compound; space group; case; method; remark; result; experiment
(101̄1) Zr₃Ti₂Si₃ surface; P6₃/mcm; -; r2SCAN; -; work function 3.39 eV; -
Fe₅Ni; Cmmm; -; r2SCAN; -; average energy of a set of vacancies 1.61 eV; -
LuScRh2; Fm-3m; (110) surface; r2SCAN; -; surface energy per unit area 1.69 J/m²; -
Cu₂SnTe₃; Imm2; -; r2SCAN; -; volume per atom 28.9 A^3/atom; -
ordered inverse spinel Mn₂TiO₄; -; element: Mn; PBEsol+U+V; -; "mean U_LR 6.52 eV; mean linear-response V (metal–ligand) 0.89 eV; fraction of d character at the top of the valence band in PBEsol+U+V 33 %"; -
Ca5Si2N6; C2/c; (11-2) surface; r2SCAN+rVV10; -; E_vac − E_VBM 3.22 eV; -
B2 CoAl; Pm-3m; -; r2SCAN; -; "largest atomic magnetic moment 0.59 μB; magnetic polarization J 0.00 T; absolute value of the spin polarization at E_F 0.00 %; energy advantage of parallel spin alignment over the best alternative arrangement -21.2 meV per magnetic atom"; -
BaPb2H2(CO3)2; R-3m; -; r2SCAN+rVV10; -; "ρ 6.17 g/cm3; E_hull (compound itself excluded from the hull) 136 meV per atom; atomization energy per atom 4.98 eV/atom"; -
CuTiTe2; P21/m; -; r2SCAN; -; "largest atomic magnetic moment 0.90 μB; magnetic polarization J 0.13 T; absolute value of the spin polarization at E_F 89 %; energy advantage of parallel spin alignment over the best alternative arrangement 6 meV per magnetic atom"; -
PbBi2Po2S2; R-3m; -; r2SCAN+rVV10; -; volume per atom 31.0 A^3/atom; -
Hf₂TiN; R3̄m; -; r2SCAN; -; volume per atom 16.3 A^3/atom; -
Zr₅Ti₇O₂₄; Pc; Sb replacing Zr (SbZr); the study of a defect in HSE06 (with r2SCAN's lattice and size correction); -; "HSE06 donor charge transition level below the conduction band minimum 1.67 eV; defect acceptor ionization energy E_A − E_V calculated with HSE06 3.20 eV; deepest defect transition level measured from the nearer of the VBM and CBM (HSE06) 1.67 eV"; -
BaAgO₂; P4/mmm; -; r2SCAN; -; volume per atom 16.7 A^3/atom; -
beta-Nb₂C; -; -; r2SCAN; -; formation energy -0.57 eV/atom; Nb2C (β, hexagonal): formation enthalpy -195.1 kJ/mol (298 K)
(0001) HfRe₂ surface; P6₃/mmc; -; r2SCAN; -; surface energy per unit area 3.19 J/m²; -
Sc₂SbSe; Pnma; -; r2SCAN; -; E_surf for the lowest-energy termination of the most easily formed face 0.81 J/m²; -
(100) BaCdSn₃ surface; I4mm; -; r2SCAN; on (100), O next to Ba and Cd, H to Sn; adsorption energy ΔE_ads of H₂O dissociated into neighboring fragments, calculated with r2SCAN -0.15 eV; -
NiGa7Si8O28; P1; (11-1) surface; r2SCAN; may be polar; surface energy per unit area 1.17 J/m²; -
(031) CaRhAu surface; Imma; -; r2SCAN; -; work function 3.50 eV; -
TlBaAg₂Te₄; I4mm; -; r2SCAN+rVV10; -; formation energy -0.66 eV/atom; -
(011̄5) ordered Hf₀.₅Zr₁.₅C surface; R3̄m; -; r2SCAN; -; surface energy per unit area 2.32 J/m²; -
GeAs; C2/m; (20-1) surface; HSE06, as a correction to r2SCAN+rVV10; -; "HSE06 ionization potential 4.75 eV; HSE06 electron affinity 4.02 eV"; -
(100) CoNi₂AlSi₅ surface; C2/c; spin-restricted; r2SCAN; -; surface energy per unit area 1.69 J/m²; -
InSbTe; Pnma; -; r2SCAN+rVV10; -; "ρ 6.03 g/cm3; E_hull (compound itself excluded from the hull) -5 meV per atom; atomization energy per atom 2.95 eV/atom"; -